First-principles data

Within r2SCAN meta-GGA, C15 Cr2Nb ([001] axis strained by +1.6%, remaining dimensions unchanged) is found to have a calculated band gap of 0.0 eV.
Mg2Cd3Se3Te2 in R3m (-3.6% uniaxial strain along [0001]) was studied in B1WC, where its calculated band gap equals 1.3 eV.
Heusler Co2MnSi ((110) biaxial strain, ε = +1.5%) was studied in HSE06 hybrid DFT, where its calculated band gap equals 0.0 eV. Measurements on unstrained Co2MnSi (full-Heusler, Fm-3m) find a band gap of 0 eV (metallic, no gap).
Cl4Pb in C2/c (under an applied pressure of 3 GPa) was studied in HSE06+D3(BJ), where its calculated band gap equals 2.8 eV.
Within HSE03, Cd3Mg2S3Se2 in R3m is found to have a calculated band gap of 1.7 eV.
Within HISS, SrAgSi in P63/mmc (on the lattice of SrCuSi) is found to have a calculated band gap of 0.0 eV.
Within HSE06 hybrid DFT, LiNaO4S in I-4 is found to have a calculated band gap of 7.5 eV.
BaCaOSe in P63mc was studied in HSE06 hybrid DFT, where its calculated band gap equals 3.9 eV.
Within HSE06 hybrid DFT, Ga3NSb2 in F222 is found to have a calculated band gap of 0.0 eV.
Within HSE06 hybrid DFT, AsHgI3Zn2 in Pm is found to have a calculated band gap of 1.7 eV.
Within DFT (PBEsol), V2C in R-3m is found to have a calculated band gap of 0.0 eV. Experimentally, VC0.5 (alloy, orthorhombic, Pbcn) has a band gap of 0 eV (a metal, no gap).
Al4BSb5 in I-4 was studied in HSEsol, where its calculated band gap equals 1.5 eV.
C2Nb3Ti in P3m1 was studied in HSE06 hybrid DFT, where its calculated band gap equals 0.0 eV.
ZrPtIn in F-43m was studied in HSE06 hybrid DFT, where its calculated band gap equals 0.0 eV.
Within r2SCAN+SOC, Mg2S2Se3TeZn4 in P1 is found to have a calculated band gap of 2.3 eV.
Within r2SCAN meta-GGA, Cl4RbSTa in C2 is found to have a calculated band gap of 2.9 eV.